Simulation summary

| formula | case | method | remark | activation energy relative to the separately adsorbed reactants [eV] |
|---|---|---|---|---|
| reaction Ru(EtCp)(dmpd)* + O* → Ru(dmpd)* + cyclo[C(CH2CH3)(O)CHCHCHCH]* on Ru(10-15) precovered with 5.9 O per nm² | 1.69 nm² cell, dmpd: 2,4-dimethylpentadienyl | RPBE//rev-vdW-DF2 | the layer rearranges into a higher form than its reference, and a lower one may exist; the barrier may be far too high, as the path may not begin at the reactant's lowest pose; the search may have missed a lower arrangement of the layer; the barrier may be too low, as DFT didn't follow the whole path; DFT didn't follow the whole path; the saddle is mainly another motion than the bond's breaking | 4.07 |
| the reaction Rh(EtCp)(CO)2* + H* → Rh(CO)2* + EtCpH* on Rh(111) precovered with 10.2 H per nm² | 1.57 nm² cell, EtCpH: 1-ethylcyclopentadiene | RPBE//rev-vdW-DF2 | the barrier may be too high, as the path starts above the reactants' lowest state | 2.23 |
| conversion of surface-bound cyclo[CCCH$_2$CH$_2$CHCHCH$_2$CH$_2$] to cyclo[CCCH$_2$CH$_2$CCHCH$_2$CH$_2$] by O adatoms, with OH* as co-product, on Ir(100) | - | optB88-vdW//rev-vdW-DF2 | the same calculation in rev-vdW-DF2 missed its lab check | 1.07 |
| NH* + O* → OH* + N* on the mixed hafnium–nitrogen-terminated (100) surface of HfN | - | RPBE//rev-vdW-DF2 | - | 1.31 |